Formula & System & Method & Remark & (+3/+1) charge transition level above the a-In$_2$O$_3$ VBM [eV] \\
\hline
Ti replacing In near the interface of an amorphous HfO$_2$ layer on amorphous In$_2$O$_3$ & z = 3.0 Å into amorphous In$_2$O$_3$, with z = 0 at interface 1 & HISS & one site in one model; the same calculation in HSE06 missed its lab check & 1.91 \\